Computed values

Ge3Si3N8 (space group R3), neutral Ge vacancy, 28-atom cell by PBEsol (remark: doubtful) → maximum atom-resolved spin moment 0.478 μB
GeSi2N4 (space group P21/m, no. 11), (010) surface, 4.4 Å film by r²SCAN → EA 5.12 eV
WMoS2Se2 (space group P3m1, no. 156), Sc-for-W substitution (site 2 of 2), 1 in 8 by LDA → theoretical electronic gap between occupied and empty levels 0.000 eV
ScCoSi (space group Pnma, no. 62), (010) surface, 4.0 Å film by PBE → electron work function 3.43 eV
Ca2CdGe (space group Fmmm, no. 69) by PBE → formation energy per atom -0.46 eV atom⁻¹
LaAuO2 (space group R-3m, no. 166) by PBE → formation energy per atom -2.20 eV atom⁻¹
Ga4C3 (space group R-3m, no. 166) by PET-OMAD-S (machine-learned potential) → bulk elastic modulus 140 GPa
Ta2VN3 (space group P-6, no. 174), Hf-for-Ta substitution (6-fold site), 16.7% Hf by r²SCAN → lattice constant a 5.128 Å, c lattice constant 2.852 Å, average distance from the dopant site to its 6 nearest neighbors 2.179 Å, volumetric strain based on volume per atom 1.004 %
CsRbGeF6 (space group F-43m), (110) surface, 12.7 Å film by PBE → γ_surf 0.13 J m⁻²
Al5P4As (space group R3m, no. 160) by r²SCAN (remark: doubtful: it includes the strain energy of another functional's geometry) → formation energy per atom -0.72 eV atom⁻¹
TiGeSi (space group C2/c, no. 15), (001) surface, 10.9 Å film by PBEsol → density of states N(E) averaged over approximately EF ± 0.2 eV 0.687 states/eV per atom
NiIn2 (space group I4/mcm, no. 140), (101) surface, 4.2 Å film by PBE (remark: doubtful) → density of states N(E) averaged over approximately EF ± 0.2 eV 0.838 states/eV per atom
Zn3CdS3Se (space group Amm2, no. 38) by RPBE (remark: doubtful: it includes the strain energy of another functional's geometry) → mixing energy relative to Zn4S3Se and Cd4S3Se in the Amm2 structure 32.82 meV atom⁻¹
Fe3NiP2 (space group Pmn21), (100) surface, 7.0 Å film by PBEsol → density of states N(E) averaged over approximately EF ± 0.2 eV 0.855 states/eV per atom, spin polarization near the Fermi level -36.27 %, maximum atom-resolved spin moment 2.341 μB
NaTl-type LiAl, (110) surface, 6.7 Å film by r²SCAN+D3(BJ) → electron work function 4.13 eV
Sr2ZrPbO6 (space group Fm-3m, no. 225) by PBEsol → density 6.496 g/cm³, mean NN distance 2.240 Å, lattice constant a 8.351 Å, average distance d_avg from Sr to the 12 nearest atoms 2.953 Å
WZ AlAs, (10-10) surface, 14.0 Å film by r²SCAN+D3(BJ) → ionization potential (IP) 5.61 eV; vs experimental value: AlAs (F-43m): ionisation energy 6 eV
CoPd (space group R-3m, no. 166), (11-20) surface, 8.0 Å film by EAM (force field) → γ_surf 1.90 J m⁻²
V2ON (space group P4/mmm, no. 123) by LDA → density 6.504 g/cm³, mean NN distance 2.028 Å, average distance d_avg from O to the 6 nearest atoms 2.034 Å, average distance d_avg from N to the 6 nearest atoms 2.034 Å
Bi2Sb6SeSTe10 (space group Pm, no. 6) by PET-OMAD-S (machine-learned potential) (remark: doubtful: it includes the strain energy of another functional's geometry) → mixing energy relative to BiSb3SeTe5 and BiSb3STe5 in the R3m structure 0.943 meV atom⁻¹
W2S3Se (space group Cm, no. 8), sheet, 1 layer by PBE+D3(BJ) → cleavage energy 0.56 J m⁻²
K2PtH4 (space group I4/mmm, no. 139), (100) surface, 11.4 Å film by PBE0@PBE → theoretical direct band gap 4.626 eV
Ge (space group Ia-3) by LDA → density of states N(E) averaged over approximately EF ± 0.2 eV 0.187 states/eV per atom
paraelectric SbSI, neutral Sb on the S site, 24-atom cell by rev-vdW-DF2 → cell spin magnetic moment 0.989 μB, maximum atom-resolved spin moment 0.133 μB